formula & case & theory & remark & formation energy with Fermi level in mid gap [eV] & most stable charge with Fermi level in mid gap [e] \\
\hline
MgO & Co$_{\mathrm{i}}$ defect, with the pure elements as reservoirs & rev-vdW-DF2 with HSE06 band edges & a lower state may be missing; not checked against measurements & 8.22 & 1 \\